According to r2SCAN, As4SSc5 (I4/m, tetragonal) has an atomic volume of 20.0 A^3/atom.

At the r2SCAN level, Ni2Pt3Zn4 (C2/m, monoclinic) shows a slope of ln(magnetic moment) vs. ln(volume) of 7.47 and a bulk modulus of 185 GPa.

At the r2SCAN level, AgPt2S3 (P-3m1, trigonal) shows an electron effective mass in the ab plane of 0.21 mₑ and an electron effective mass along the c axis of 0.81 mₑ.

According to r2SCAN, Ca2Ga3SiZn4 (P-4m2, tetragonal) has a main component Vzz of the EFG tensor at Ca of 1.19 ×10²¹ V/m², an asymmetry parameter η of the Ca EFG tensor of 0.35, a size of the Ca NMR quadrupolar coupling CQ of 1.17 MHz, a highest zero-field quadrupole resonance frequency of the Ca nuclei of 0.248 MHz, a main component Vzz of the EFG tensor at Si of -3.21 ×10²¹ V/m² and an asymmetry parameter η of the Si EFG tensor of 0.00.

At the r2SCAN level, In2BP3O12 (P63/m) shows an In 5s electron count per atom (filled states) of 0.5, an occupied In 5s band centre relative to the VBM of -6.01 eV, an In 5p electron count per atom (filled states) of 0.7, an occupied In 5p band centre relative to the VBM of -4.39 eV, a B 2p electron count per atom (filled states) of 1.1 and an occupied B 2p band centre relative to the VBM of -5.86 eV.

According to r2SCAN, In3Ni12W (P4/mmm, tetragonal) has an atomic volume of 12.3 A^3/atom.

According to r2SCAN, ordered RhSn0.25Ge0.75 (Pm, monoclinic) has an average Rh Bader charge of -0.48 e, an average Sn Bader charge of 0.72 e and an average Ge Bader charge of 0.40 e.

At the r2SCAN+U level, CoCuF6K2 (P4/mmm, tetragonal) shows a net spin moment of 0.20 μB/atom.